Computed values

a-InGaZnO₄ at a low density of 4.75 g/cm³, random atom, pristine / r²SCAN ΔSCF (remark: not checked against measurements; a learned potential made the glass) / Zn 2p BE shift vs. the defect-free film's Zn mean (average of the 4 sites with 3 O as bonded neighbors): 0.54 eV / Zn 2p BE shift vs. the defect-free film's Zn mean (average of the 12 sites with 4 O as bonded neighbors): -0.19 eV